DFT results

[PET-OMAD-S (machine-learned potential)] MoN4Zn3 (space group P21): polycrystalline shear wave velocity = 2.912 km s⁻¹, elastic-constant Debye temperature TD = 420.6 K
[DFT-PBE] NbTa (space group Cmmm), on the lattice of TaMo: polycrystalline shear wave velocity = 2.076 km s⁻¹, elastic-constant Debye temperature TD = 272.3 K; vs observed: unstrained Nb0.5Ta0.5 (alloy, Im-3m): Debye temperature = 261 K
[DFT-PBE] AlO6Pb2Ta (space group Amm2): polycrystalline shear wave velocity = 2.481 km s⁻¹, elastic-constant Debye temperature TD = 355.8 K
[DFT (r2SCAN)] spinel magnesium cobaltite, started as Fd-3m: polycrystalline shear wave velocity = 4.013 km s⁻¹, elastic-constant Debye temperature TD = 634.1 K
[DFT-PBE] magnesium silicon arsenide (space group Pna21): polycrystalline shear wave velocity = 2.824 km s⁻¹, elastic-constant Debye temperature TD = 324.5 K
[DFT-PBE] WO3 (space group Pm-3m): polycrystalline shear wave velocity = 4.301 km s⁻¹, elastic-constant Debye temperature TD = 591.1 K; vs observed: WO3 (phase not stated): Debye temperature = 380 K (1 to 55 K, calorimetric, heat capacity)
[SevenNet-0 (machine-learned potential)] Mg2O6SiTi (space group R-3), R-3 order with 100% unlike pairs: polycrystalline shear wave velocity = 4.499 km s⁻¹, elastic-constant Debye temperature TD = 698.9 K
[DFT-PBE] K2LiSb (space group Cmcm): polycrystalline shear wave velocity = 1.871 km s⁻¹, elastic-constant Debye temperature TD = 187.3 K